Simulation summary

CaZnSbH (R-3m, No. 166) by DFT-PBEsol -> V/N 20.2 Å³/atom
WGe5C6 (C222), at 3 GPa by PET-OMAD-S (machine-learned potential) -> V/N 12.1 Å³/atom
LaNiCuSi (P-6m2, No. 187) by DFT-PBEsol -> V/N 17.6 Å³/atom
CsRbNa2Ti2O6 (Amm2, No. 38) by PBE0-1/3+SOC -> V/N 15.3 Å³/atom
MgTlInSnS4 (I222) by PET-OMAD-S (machine-learned potential) -> V/N 23.9 Å³/atom
In3Ga2AlAs6 (Pmm2, No. 25) by r²SCAN+D3(BJ)-ATM -> V/N 25.2 Å³/atom
InGa3PBi3 (Amm2, No. 38) by PET-MAD-S 1.6 (machine-learned potential) -> V/N 30.6 Å³/atom
WSTe (R3m), -1.5% biaxial strain in the (0001) plane by r²SCAN+D3(BJ) -> V/N 20.9 Å³/atom
Al2InP3 (P6322, No. 182) by GFN1-xTB (tight binding) -> V/N 18.6 Å³/atom
Y3ScS6 (Cm, No. 8) by rVV10 -> V/N 24.6 Å³/atom
Cd2MnI6 (P-31m) by rVV10 -> V/N 35.6 Å³/atom
HfIrCu (Cmcm), +0.8% biaxial strain in the (010) plane by DFT (r2SCAN) -> V/N 16.2 Å³/atom